First-principles data

At the transition-state theory on rev-vdW-DF2//r2SCAN+rVV10 level, bis(diethylamino)silane adsorbed on a full inhibitor layer of aniline (bound by aniline → C6H6N* + ½ H2; 2.6 per nm²) on bare Mo(110) (1.54 nm² cell, gas at 10 Pa) (remark: not checked against measurements; with estimated vibrations) shows a log10 of the equilibrium fractional coverage by the intact molecule, ignoring reactions (250 °C) of -9.2.

At the PBEsol ΔSCF on r2SCAN+rVV10 geometries level, a C atom (in a molecule with no bond to the surface; bonded to 3 H and C) of intact adsorbed BuPO3H2 on α-cristobalite SiO2(101) surface with 4.9 single silanol groups per nm² (at a coverage of 0.61/nm²) (remark: its lab check passed, but had no case like this) shows a core-level C 1s binding energy (from the vacuum level of the adsorbate-free surface, calibrated to one measured line) of 290.34 eV.

At the HSE06 on r2SCAN geometries level, an In atom (bonded to 6 O; 2.64 Å from the defect) at interstitial H (charge -1; as a hydroxyl; nearest metals Ga at 2.3 Å, In at 2.6 Å, Ga at 2.7 Å, In at 3.0 Å and Ga at 3.5 Å) in a-InGaO (In:Ga = 2:1) (remark: such values missed their lab check, which had only other elements; a learned potential made the glass; it may ionize in a larger cell; metals trap two of the electrons, and in HSE06 such forms are almost never as stable as charge +1; includes a lasting rearrangement of the glass) shows a quadrupole coupling C_Q of ¹¹⁵In of 139 MHz.

At the optB88-vdW//rev-vdW-DF2 level, adsorbed SiO on Si-terminated CoSi2(111) (remark: the same calculation in rev-vdW-DF2 missed its lab check) shows an adsorption energy (negative if bound) of -2.36 eV and a formation energy (against H2O(g), SiH4(g) and H2(g)) of -1.13 eV.

According to hybrid DFT (HSE06), F on C's site in 4H-SiC (space group P63mc) (4H polytype, charge +2, spin 1/2, on the quasi-cubic site of C, about Cs symmetry, nucleus: Si with 4 C at 1.88 to 1.92 Å, 2.9 Å from the atom with the most spin, mean of 2 alike) (remark: this charge is never the stable one) has a net spin on the atom (in its Voronoi cell) of 0.010 electrons, a net s spin on the atom (in its PAW sphere) of 0.002 electrons, a net p spin on the atom (in its PAW sphere) of 0.001 electrons and a net d spin on the atom (in its PAW sphere) of 0.002 electrons.

At the rev-vdW-DF2 level, NbCp(CO)4 adsorbed on Si-terminated NbSi2(10-12) (remark: some starts fell apart, so it may be short-lived) shows a zero-point energy change on adsorption of -0.03 eV, a net Bader charge on the adsorbate of -1.50 e, a work function change on adsorption (one adsorbate per 2.05 nm²) of -0.46 eV and a highest harmonic wavenumber of the adsorbate of 3157 cm-1.

At the LAK on r2SCAN geometries level, a Zn atom (bonded to 4 O; 3.45 Å from the defect) at an O vacancy (charge 0; the missing O was bonded to 1 Ga and 3 Zn; nearest metals Zn at 1.7 Å, Ga at 1.8 Å, Zn at 2.2 Å, Zn at 3.3 Å and Zn at 3.5 Å) in low-density amorphous InGaZnO4 (5.53 g/cm³) (remark: such values missed their lab check; a learned potential made the glass; the sign means little, as η is near 1) shows a quadrupole coupling C_Q of ⁶⁷Zn of -25.8 MHz.

At the RPBE level, wolfram (space group Im-3m, #229) (under uniaxial strain perpendicular to (111), in-plane lattice parameters fixed) shows a true tensile stress (at 1.2% tensile strain) of 5.54 GPa, a true tensile stress (at 3% tensile strain) of 12.7 GPa, a true tensile stress (at 6% tensile strain) of 22.3 GPa, a true tensile stress (at 9% tensile strain) of 29.8 GPa, a true tensile stress (at 12% tensile strain) of 35.1 GPa and a true tensile stress (at 15% tensile strain) of 39.0 GPa.